DFT results

1. Al on Ti's site in a stack of amorphous HfO2 between TiN(111) electrodes with 5.2 more O per nm², in the electrode's outer plane at interface 1, at a site bonded to 3 N + 3 O, 8.6×10¹³ per cm²: r2SCAN (remark: one site in one model; not checked against measurements) formation energy at the electrode's Fermi level (against fcc Al and hcp Ti) 1.31 eV